Calculated properties

Q: What does r2SCAN meta-GGA give for the rhombohedral In4AlN3P2(11-20) surface [#160] (5.5 Å film)?
A: The E_vac − E_CBM is 4.38 eV.